At the DFT (LDA) level, Y₅NiTe₄ in I4/m (remark: doubtful: it includes the strain energy of another functional's geometry) shows a formation energy of -1.22 eV per atom.

At the optB86b-vdW level, Zn₂Ge₃ in C2/m shows a formation energy of 0.17 eV per atom.

According to CHGNet 0.3.0 (machine-learned potential), HfTi₂Cu₄Si₄ in Imm2 (ε_biax = -1% in the (010) plane) has a volume of 13.9 Å³ per atom.

According to BLYP, TaZnAl₂ in I4/mmm has an elastic Debye temperature of 404.9 K.

At the DFT-r2SCAN level, InGaAl₅N₇ in R3m shows a formation energy of -1.19 eV per atom.

According to MACE-MPA-0 (machine-learned potential), Ca₄Ir₂Rh₂AlGa in C2 has a formation energy of -0.64 eV per atom.

According to DFT-HSE06, Ba₄Ta₂O₉ in P6₃/m (uniaxial [1-100] strain of +1.2%) has a calculated smallest direct gap of 5.597 eV.

According to DFT-PBEsol, HfPdAu in I4mm (remark: without LO-TO splitting) has a highest zone-center phonon frequency of 171 cm⁻¹.